Computed values

TiSnPtS6 (space group P3m1), +1.8% shear strain between [1-100] and [11-20] by r²SCAN+D3(BJ) (remark: without LO-TO splitting) → highest zone-center phonon frequency 381 cm⁻¹
Pb₄MgS₅ (space group R3̄m), under 2 GPa pressure by HSE06 → calculated band gap 0.6 eV
Mg₂Cd₂Hg₂Te₃S₃ (space group C2) by PBEsol (remark: doubtful) → mean electronic relative permittivity 8.188, long-wavelength refractive index (mean over directions) 2.861
SrPtTeO₆ (space group P312) by LDA → formation energy -1.8 eV per atom
Sc2NbZn (space group P4/mmm) by HSE06 → formation energy -0.1 eV per atom
Al₆N₅P (space group P31m) by LAK (remark: doubtful) → hole mass (harmonic mean over directions) 0.906 m_e
MgIrZn (space group Amm2) by PBEsol → calculated band gap 0.0 eV
ScAgZnAl (space group F4̄3m), +3% equibiaxial strain in (001) by OFR2 (remark: doubtful: the average over energy may be far from the value at the Fermi level itself, and can even change the other way) → density of states within about 0.2 eV of the Fermi level 0.319 states/eV per atom
ordered ReSTe₀.₇₅Se₀.₂₅ (space group R3m) by PBEsol → longitudinal speed of sound in a polycrystal 4.033 km/s, transverse speed of sound in a polycrystal 2.282 km/s, elastic Debye temperature 276.6 K
Y₂RhAuAl₄ (space group Amm2) by PBEsol → density of states within about 0.2 eV of the Fermi level 0.454 states/eV per atom, shear modulus (Hill average) 54.40 GPa, Young's modulus (Hill average) 138.4 GPa, Poisson's ratio (Hill average) 0.272, longitudinal speed of sound in a polycrystal 5.177 km/s, transverse speed of sound in a polycrystal 2.897 km/s
Nb₄Co₅Ir₃ (space group P2/m) by PBEsol → mean distance from Co to its 6 nearest neighbours 2.409 Å, mean distance from Ir to its 6 nearest neighbours 2.474 Å
Mg3ZrTi2Pd6 (space group Immm) by PBEsol (remark: without LO-TO splitting) → highest zone-center phonon frequency 299 cm⁻¹